r2SCAN run on ZrReS4, neutral Re-on-Zr antisite in a sheet, 36-atom cell finished: work function = 5.71 eV
HSE06 run on Pt9Fe2Sc (P4/mmm) (remark: not the ground state) finished: bulk modulus = 238 GPa